First-principles data

H-terminated Si(111) (one H per surface Si atom), band of the antisymmetric Mo-O stretch of O bonded to Mo (one mode per cell) at the reacting site after the step Si-H* + MoO2Cl2 → Si-MoO2Cl* + HCl, lateral cell size 1.2 nm²
functional: PBEsol
remark: the product may have lower forms
harmonic frequency: 963 1/cm

Si(CH3)(OH)2–OH + HF2⁻(aq) (Si–O cleavage, low-k SiCOH cluster model), with 3 extra explicit water molecules and 1 M etchant, via an associative route
functional: DLPNO-CCSD(T)/CBS//B3LYP-D4 plus ωB97M-V/SMD solvation
remark: this method missed its lab check
Gibbs free energy of the reactant complex relative to the separated reactants at 25 °C: 11.5 kJ/mol
G_rel of the Si–F bond-forming, H-transfer transition state TS1 (25 °C, zero at separated reactants): 71.5 kJ/mol
relative free energy ΔG of the adduct IM1 at 25 °C (separated reactants taken as zero): 43.6 kJ/mol
ΔG‡ of TS2 (2 H transfers) measured from the separated reactants at 25 °C: 60.4 kJ/mol
ΔG(separated reactants → adduct Int2) at 25 °C: 41.4 kJ/mol
ΔG(separated reactants → adduct IM3) at 25 °C: 40.1 kJ/mol

wurtzite AlN [P63mc], Cr(i), dopant-favourable growth limit, μ_Cr − μ_Cr(elemental) = 0 eV
functional: r2SCAN with HSE06 band edges
remark: a lower state may be missing; not checked against measurements
E_f(q = +1, EF = E_VBM): 3.73 eV
E_f(q = 0, EF = E_VBM): 8.08 eV
E_f(q = -1, EF = E_VBM): 14.22 eV

zinc blende InP [F-43m], Al(i), lowest-energy structure on the migration pathway
functional: r²SCAN
remark: this method missed its lab check
relaxation volume for q = +3, EF at the VBM: 24.1 Å³
relaxation volume for q = +3, EF at the CBM: 65.2 Å³

isolated neutral Te–Ta diatomic system, pair energy minus the sum of the isolated-atom energies, lowest state found
functional: scalar-relativistic MP2
remark: not checked against measurements; lacks spin-orbit coupling, which matters here
interatomic potential at 1.1 Å: 190.6 eV
interatomic potential at 1.2 Å: 125.4 eV
interatomic potential at 1.3 Å: 82.56 eV
interatomic potential at 1.4 Å: 54.85 eV
interatomic potential at 1.5 Å: 35.38 eV
interatomic potential at 1.6 Å: 22.17 eV

reaction [Ga(H2O)6]³⁺ + NH3 ⇌ [Ga(NH3)(H2O)5]³⁺ + H2O in aqueous solution
functional: ωB97M-V/SMD//B3LYP-D4 with no outer waters
remark: this method missed its lab check; the method's mean absolute error on like measurements is 8.1 log units
base-10 logarithm of the binding constant K at 25 °C: 7.6
standard Gibbs free energy change for the reaction at 25 °C: -43.6 kJ/mol

beta-Si3N4, Rh(Si), charge-state-specific ground-state geometry
functional: HSE06
remark: not checked against measurements
Ω_rel at q = 0: 5.8 Å³

a free-standing (-101) film of 8 cation layers cut from monoclinic (P21/c) Hf0.5Zr0.5O2, Hf and Zr in alternate planes, with 3 × (O replaced by NH) on each face per 35 Å² cell
functional: r2SCAN+rVV10
remark: not checked against measurements
(d_1,2 − d_bulk)/d_bulk for cation planes numbered from the surface (mean over both sides of the slab): -20.7 %
(d_2,3 − d_bulk)/d_bulk for cation planes numbered from the surface (mean over both sides of the slab): 2.2 %
(d_3,4 − d_bulk)/d_bulk for cation planes numbered from the surface (mean over both sides of the slab): 1.6 %
(d_4,5 − d_bulk)/d_bulk for cation planes numbered from the surface (mean over both sides of the slab): 0.9 %

monoclinic ZnGaInO4 [P2/m], N(O)-Va(Zn), cation-ordered supercell, global-minimum configuration found per charge state
functional: r²SCAN
remark: not checked against measurements
relaxation volume for q = -2, EF at the VBM: 0.3 Å³
relaxation volume for q = -2, EF at the CBM: -6.1 Å³

C-for-O substitution at the (010)-plane 180° ferroelectric domain wall in o-phase (Pca2_1) Hf0.5Zr0.5O2, with the tetragonal pattern reversed and the polar layers in register, which is locally Pbca, cations ordered in planes that alternate along c, charge -2, defect at (0.25, 0.75, 0.25) of the non-polar parent's cell, 3-fold O site, one defect per 53 Å² of wall
functional: LDA on r2SCAN+rVV10 geometries
remark: not checked against measurements; uncorrected for its images' field, which can attract the wall
defect binding energy at the domain wall, where positive values favour binding: 0.010 eV
absolute energy difference between the two domains: 0.001 eV

LuPd2Si2 [I4/mmm]
functional: LAK
remark: not checked against measurements
total Fermi surface area, summed over both spins: 27.7 Å⁻²
Fermi velocity averaged over the Fermi surface: 7.19 ×10⁵ m/s
Fermi-level DOS per atom: 0.408 states/(eV atom)

amorphous HfO2 surface at a coverage of 6.7 OH per nm², C atom (bonded to 3 H and In; one of 3 alike) of intact adsorbed InMe3, θ = 0.84 nm⁻²
functional: HSE06 ΔSCF on r2SCAN+rVV10 geometries
remark: its lab check passed, but had no case like this; one small patch, and a learned potential made the glass
BE(C 1s) relative to E_vac of the surface prior to adsorption (single-line experimental calibration): 287.31 eV

bulk Al2O3 [R-3c], etch reaction 1/2 Al2O3(s) + 3 Hacac(g) → Al(acac)3(g) + 1.5 H2O(g)
functional: RPBE//r2SCAN+rVV10
remark: only r2SCAN+rVV10 has a lab check's verdict
ΔE_rxn per atom removed (overall reaction): -0.36 eV

gaseous tetrakis(tert-butoxo)hafnium (Hf(OtBu)4), O atom (bonded to C and Hf; one of 4 alike), isolated molecule
functional: RPBE ΔSCF on r2SCAN+rVV10 geometries
remark: its lab check passed, but lacked some of these elements
O 1s CEBE (vs. vacuum, calibrated to one measured line): 536.08 eV
O 1s CLS relative to O coordinated to 2 H in an isolated H2O molecule: -3.82 eV

initially bare Al(110), after adsorbing 8.9 H per nm², removal of one surface atom as AlH3(g), 0.90 nm² cell
functional: rev-vdW-DF2//r2SCAN+rVV10
remark: not checked against measurements; a rebuilt layer, which a real surface needn't reach; an upper bound
energy required for removal at the least strongly held site found, any ligands being taken from the surface: 1.40 eV

CCHCHCH(O)CC(ads) → CCHCHCHO(ads) + C2(ads) on Mo(321)
functional: RPBE//rev-vdW-DF2
remark: the barrier may be too low, as DFT didn't follow the whole path
intrinsic activation energy of the surface step, from the adsorbed reactant: 0.43 eV

alpha-GaN, O(N)-F(i), charge-state-specific ground-state geometry
functional: r²SCAN
remark: not checked against measurements
minimum principal component of the elastic dipole tensor for q = 0 (positive = expansive): 8.2 eV
P2 (q = 0), elastic dipole tensor eigenvalue with P1 ≤ P2 ≤ P3 (positive for expansion): 8.3 eV
highest principal component of the elastic dipole tensor, P_max (charge state 0, positive for expansion of the host): 15.1 eV

reactant complex of the gas-phase reaction Al(CH3CH(CH3)O)(CH3)2 + SiCl(OSiH3)3 → Al(CH3)2Cl + Si(OSiH3)3(OCH(CH3)2), singlet; second reactant: a molecular model of a chloride; surface modeled: silica
functional: ωB97X-D3(BJ)
r_Al–O (bond cleaved in the reaction): 1.84 Å
Al–O Mayer BO (bond cleaved in the reaction): 0.63
r_Si–Cl (bond cleaved in the reaction): 2.09 Å
Si–Cl Mayer BO (bond cleaved in the reaction): 1.06
Al–Cl distance (bond formed in the reaction): 4.05 Å
MBO of the Al–Cl bond that forms in the reaction: 0.00

Ge-doped polar orthorhombic Hf0.5Zr0.5O2 (Pca2₁) with Ge on 6.25% of cation sites, in-plane cell vectors of the polar phase's (111) plane scaled by +1% biaxial strain, own orientation of lowest energy, one special quasi-random Hf15Zr15Ge2O64 cell
functional: HSE06 on r2SCAN+rVV10 geometries
remark: not checked against measurements
E_HOMO − E_HOMO(polar Pca2_1 film), anion-aligned: 0.00 eV
CBM relative to the polar Pca21 film's CBM, anion-aligned: 0.00 eV

fcc Cu(111) / melt-quenched Ta2ON (≈ 10 Å) / fcc Cu(111) trilayer, most stable of 3 small realizations, stack listed from the bottom, parallel close-packed rows, two leads twin-related
functional: PBEsol + Landauer transport
remark: the same calculation in r2SCAN missed its lab check on sharp joins of pure metals; a learned potential made the glass
ASR (area-specific resistance): 4.37 fΩ m²
mean electron reflection probability: 83.0 %
G/A (Landauer): 0.1897 ×10¹⁵ S/m²

H interstitial at a (101) twin boundary in C54-phase TiSi2, coverage of 1.24 solute atoms per nm², with c the longest axis and a the shortest
functional: r²SCAN
remark: the solute's site lies off the boundary plane
shortest hydrogen-silicon distance: 1.79 Å
shortest hydrogen-titanium distance: 1.84 Å
Bader charge qB of the H impurity: -0.67 e
GB expansion along the plane normal, referenced to the clean GB: 0.02 Å

gas-phase dissociative electron attachment e⁻ + TiMe2 → TiMe + CH3⁻
functional: CCSD(T)//ωB97X-D3(BJ)
remark: not checked against measurements
thermochemical threshold Eth(0 K): 2.75 eV

gas-phase reaction PH2(vinyl) → PH + C2H4
functional: PBE0-D3(BJ)
remark: not checked against measurements
reaction enthalpy at 298 K: 200.8 kJ/mol
entropy of reaction at 298 K and 1 bar: 134 J/(mol K)

subsurface interstitial S under the Si-terminated tetragonal MoSi2(112) surface, 1.2 S atoms/nm², most stable site up to 2.15 Å deep
functional: r2SCAN+rVV10 on rescaled rev-vdW-DF2 geometries
remark: the same calculation in rev-vdW-DF2 missed its lab check on pure metals; metastable, as a structure with a displaced host atom lies over 1 eV lower
absorption energy E_abs (S from gaseous H2S minus H2, negative values exothermic): 4.22 eV
energy referenced to sulfur adsorbed on the surface: 5.55 eV

a shorted capacitor of polar (Pca21) Hf0.5Zr0.5O2 (001) between Ta-ended TaC(111) electrodes, 8 cation planes thick, ordered alloy, rock-salt TaC strained to fit the film, abrupt single-domain model, polarization counted from cubic fluorite, at the interface that the polarization points toward
functional: r2SCAN+rVV10
remark: not checked against measurements
surface density of contacts between the film's O and the electrode's Ta: 10.1 per nm²
min. contact length (film O to electrode Ta): 2.09 Å
average O(film)–Ta(electrode) bond length: 2.21 Å
surface density of contacts between the film's Hf and the electrode's Ta: 15.1 per nm²
min. contact length (film Hf to electrode Ta): 2.93 Å
average Hf(film)–Ta(electrode) bond length: 3.41 Å

gaseous GeMe(SiH3), name: methyl(silyl)germanium
functional: CCSD(T)//ωB97X-D3(BJ)
remark: not checked against measurements
IE_v: 8.33 eV
adiabatic ionization energy: 7.78 eV
VEA: 1.16 eV
electron affinity (adiabatic): 1.31 eV
vertical detachment energy of the anion: 1.40 eV

isolated neutral H–Al diatomic system, collision: head-on, energy: CM frame, electronic state: lowest found
functional: scalar-relativistic LDA
remark: not checked against measurements
distance of closest approach at 1000 eV: 0.1048 Å

the gas-phase oxidative addition Rh(acac)(cod) + HCl → RhH(acac)(cod)Cl, acac: acetylacetonate, cod: 1,5-cyclooctadiene
functional: ωB97X-D3(BJ)
remark: a species has a lower, rearranged form
Hirshfeld atomic charge q(Rh) in the product: 0.45 e

Σ11 [1-10](332) symmetrical tilt grain boundary in fcc gold
functional: RPBE
remark: not checked against measurements
work of separation: 0.84 J m⁻²

clean (10-10) facet of wurtzite-structure ZnO, reaction Zn* + Hacac(g) → Zn(acac)* + H* (on O) at a top Zn atom (originally bonded to 3 O), lateral cell area of 1.34 nm²
functional: HSE06-D3(BJ)//r2SCAN+rVV10
remark: not checked against measurements
reaction energy of ligand uptake: -2.34 eV

hydroxylated MgO(111) substrate with 13.1 × 10¹⁴ bridging OH groups/cm², surface O atom (bonded to H and 3 Mg, and to Al of the adsorbate; 0.2 Å above the adsorbate-free surface's top heavy atom; one of 3 alike) beside intact adsorbed AlCl3, θ = 1.09 nm⁻²
functional: r2SCAN+rVV10
d_O-H: 0.97 Å
O-Mg bond length (min): 2.08 Å
maximum O–Mg bond length: 2.29 Å
O(surface)-Al(adsorbate) bond distance: 2.00 Å

F adatom overlayer on Rh(111), simulation cell of 1.01 nm² in the surface plane
functional: r2SCAN+rVV10//rev-vdW-DF2
remark: the slab's lower magnetic state isn't used
adlayer formation energy per adsorbate at 13.9/nm², with gas-phase F2 as the reference state: -2.42 eV
adlayer formation energy per adsorbate at 15.9/nm², with gas-phase F2 as the reference state: -2.30 eV